DFT results

Formula, Space group, Case, Functional, V/N [Å³/atom]
LiCuCl2, R-3m, at 6 GPa, DFT-PBE, 15.3
Li4Ag2ZnGe, "R3m, no. 160", +0.75% uniaxial strain along [0001], SevenNet-0 (machine-learned potential), 15.9